a-InGaZnO4 (cooling rate 270 K/ps), In atom (bonded to 5 O; 3.54 Å from the defect) at an O vacancy (charge +2; the missing O was bonded to 3 In and 1 Ga; nearest metals In at 2.0 Å, In at 2.2 Å, Ga at 2.8 Å, In at 2.8 Å and In at 3.5 Å) by HSE06 on r2SCAN geometries (remark: such values missed their lab check, which had only other elements; a learned potential made the glass; the structure isn't a minimum in HSE06; includes a lasting rearrangement of the glass) -> ¹¹⁵In NQCC (C_Q) 157 MHz